Simulation summary

β-Si3N4(0001) with 6.0 F and 6.0 NH per nm², recoil ejection of NH from the surface, T = 0 K, supercell area 1.50 nm², one trajectory following a 12.06 eV outward normal recoil of the whole NH species, with its N atom 1.32 Å deeper than the topmost atom and 2 N–Si bonds to the surface; r²SCAN molecular dynamics; atomic-sphere magnetic moment of the NH group at t = 65.06 fs 1.24 μB; atomic-sphere magnetic moment of the NH group at t = 84.9 fs 1.26 μB; atomic-sphere magnetic moment of the NH group at t = 105.01 fs 1.27 μB